r²SCAN run on alpha-quartz SiO2 (P3221), Ga on Si's site next to Zr on Si's site, net spin 2 μB at charge +1 and 1 μB at charge 0, in a metastable form at charge +1 (remark: the same atoms are lower as another defect; one charge would lose its carrier to a band; depends on the cell's size; such energies were too low in their lab check) finished: vertical emission energy for recombination of a conduction band electron with the defect in charge state +1 = 6.40 eV, vertical absorption energy for exciting a valence band electron to the defect at charge +1 = 0.21 eV
rev-vdW-DF2 run on a 5-layer stack of H-MoTe2 in AbA BcB CaC BcB CaC stacking, sites lettered from the bottom, anions in capitals (remark: not checked against measurements; sensitive to the choice of valence shells) finished: interlayer binding energy per van der Waals gap = 22.83 meV/Å²
r²SCAN run on a-In-Zn-O (cation ratio In:Zn = 1:3), 15 O atoms (those within 4 Å of the defect) at an O vacancy (charge 0; the missing O was bonded to 3 In and 1 Zn; nearest metals In at 1.8 Å, In at 2.0 Å, Zn at 2.5 Å, In at 2.7 Å and In at 3.5 Å) (remark: not checked against measurements; a learned potential made the glass; it may ionize in a larger cell) finished: average initial-state O 1s BE shift vs. the same atoms in the defect-free cell = -0.01 eV
rev-vdW-DF2 run on CH3CH2OH* → CH3CHOH* + H* on Ir(111) precovered with 1.9 hfac nm⁻², 1.61 nm² cell, hfac: hexafluoroacetylacetonate (remark: the barrier may be too high, as the path starts above the reactants' lowest state) finished: carbon-hydrogen distance in the activated complex (bond being broken) = 1.52 angstrom, magnitude of the imaginary vibrational wavenumber at the saddle point, slab kept rigid = 739 1/cm, Bader charge on the adsorbate in the transition state (net) = 0.21 e, ZPE correction to E_a,fwd = -0.16 eV
r2SCAN on HSE06 geometries run on 2H-AlN, substitutional Be on the Al site paired with substitutional S on the N site, charge +1, spin 1/2, about Cs symmetry, nucleus: N with 3 Al at 1.90 Å, with the most spin (remark: in a test radical the isotropic part was over 25% off the all-electron value) finished: a_iso(¹⁴N) = 42.4 MHz, ¹⁴N dipolar HFCC A_dip (A∥ = A_iso + 2A_dip) = 33.7 MHz
r2SCAN+rVV10 on rev-vdW-DF2 geometries run on H-covered diamond(111) with one H per top C site, ordered monolayer of the alkyne C10H18 (C-H* + R-C≡CH → C-CH=CHR*, R = octyl), 2-molecule cell, 5.21 molecules/nm² (remark: this kind of calculation missed its lab check; such changes were mostly too negative) finished: surface-dipole contribution to the work function change on coating (vacuum-level step, no band bending) = -0.36 eV
r²SCAN run on a-InGaZnO (In:Ga:Zn = 1:2:1), O atom (bonded to 1 In and 2 Ga; 3.90 Å from the defect) at interstitial H (charge +1; as a hydroxyl; nearest metals Ga at 2.5 Å, Zn at 2.5 Å, Zn at 2.6 Å, In at 2.8 Å and Ga at 3.0 Å) (remark: such values missed their lab check; a learned potential made the glass) finished: ¹⁷O quadrupole coupling C_Q (eQV_zz/h) = 4.71 MHz, asymmetry parameter of the nuclear quadrupole interaction = 0.24
r2SCAN ΔSCF on r2SCAN+rVV10 geometries run on hydroxylated monoclinic HfO2 (001) facet with 7.6 μ-OH groups per nm², surface Hf atom (bonded to 7 O, and to N of the adsorbate; 1.3 Å below the adsorbate-free surface's top heavy atom) beside intact adsorbed N2H4, 0.95 nm⁻² coverage (remark: its lab check passed, but had no case like this; its calibration, in a metal, may not carry over; less sure for a transition metal in a compound) finished: binding energy E_b of the hafnium 4f7/2 level with respect to the vacuum level of the surface without adsorbates (calibrated to one measured line) = 21.63 eV